Computed values

- MgV₂O₆ [P3̄1m, no. 162]: DFT-r2SCAN magnetic moment per atom 0.00 μB/atom
- CaNi₃O₆ [P6₃/m, no. 176]: r²SCAN+U magnetic moment per atom 0.00 μB/atom
- In₃PS₃ [Pmn2₁, no. 31]: r²SCAN+rVV10 magnetic moment per atom 0.00 μB/atom
- Ba₈Ru₄TaW₃O₂₄ [Pm3̄m, no. 221]: DFT-r2SCAN magnetic moment per atom 0.03 μB/atom
- TaMnCo₂Sb₂ [I4̄2d, no. 122]: DFT-r2SCAN magnetic moment per atom 0.67 μB/atom
- La6Rh5 [Pnnm]: DFT-r2SCAN magnetic moment per atom 0.00 μB/atom
- L10 PdZn [P4/mmm]: r²SCAN+rVV10 magnetic moment per atom 0.00 μB/atom
- Cs4Te3Se [Cmmm]: r²SCAN+rVV10 magnetic moment per atom 0.00 μB/atom
- Ba₇Ta₈O₂₄ [Pm3̄m, no. 221]: DFT-r2SCAN magnetic moment per atom 0.00 μB/atom
- KH₁₁C₆O₂ [P1̄, no. 2]: HSE06+D3 magnetic moment per atom 0.00 μB/atom
- Y₂Sc₃Si₄ [Pnma, no. 62]: DFT (LDA) magnetic moment per atom 0.00 μB/atom
- K₂MgMo₃O₈ [R3m, no. 160]: DFT-r2SCAN magnetic moment per atom 0.00 μB/atom
- Y4ON3 [I4/mmm]: DFT-r2SCAN magnetic moment per atom 0.00 μB/atom
- Ba₂ScZrSn₂ [P4̄m2, no. 115]: r²SCAN+rVV10 magnetic moment per atom 0.00 μB/atom
- Sc7GaN7 [P3m1]: DFT-r2SCAN (remark: the magnetic order is undecided) magnetic moment per atom 0.02 μB/atom
- Ag3ScIn2Te6 [I-42d]: r²SCAN+rVV10 magnetic moment per atom 0.00 μB/atom
- La₃Al₅SiO₁₄ [P3, no. 143]: DFT-r2SCAN magnetic moment per atom 0.00 μB/atom
- Pa₃Si₅Se₂ [I4/mmm, no. 139]: DFT-r2SCAN magnetic moment per atom 0.00 μB/atom
- CsKPtTe₂S [P2₁/m, no. 11]: r²SCAN+rVV10 magnetic moment per atom 0.00 μB/atom
- Ag₂CdSiS₄ [Pc, no. 7]: DFT-r2SCAN magnetic moment per atom 0.00 μB/atom
- HfPbB [P3̄m1, no. 164]: revTPSS magnetic moment per atom 0.00 μB/atom
- Ca₅As₂O₂ [Ima2, no. 46]: DFT-r2SCAN magnetic moment per atom 0.00 μB/atom
- BiZr₇W₁₆O₆₄ [R3, no. 146]: DFT-r2SCAN magnetic moment per atom 0.00 μB/atom
- Ta5GaSi3 [Pnma]: DFT-r2SCAN magnetic moment per atom 0.00 μB/atom
- PtTi₁₅O₃₂ [C2, no. 5]: DFT-r2SCAN magnetic moment per atom 0.00 μB/atom
- Ti₄Ta₂PbC₄Sb₃ [P3̄m1, no. 164]: DFT-PBEsol magnetic moment per atom 0.00 μB/atom
- YGaC [Cmcm, no. 63]: DFT-r2SCAN magnetic moment per atom 0.00 μB/atom
- NdCu₃Ni₄O₁₂ [Im3̄, no. 204]: DFT-r2SCAN (remark: 4f moments left out) magnetic moment per atom 0.20 μB/atom
- Au₆Sn₅ [C2/c, no. 15]: DFT-r2SCAN magnetic moment per atom 0.00 μB/atom
- Na₂Ti₃O₇ [P2₁/m, no. 11]: DFT-r2SCAN magnetic moment per atom 0.00 μB/atom
- Sc₆Ir₇Ga₁₆ [Fm3̄m, no. 225]: DFT-r2SCAN magnetic moment per atom 0.00 μB/atom
- Nb₂CBi₂ [P3̄m1, no. 164]: DFT-r2SCAN magnetic moment per atom 0.00 μB/atom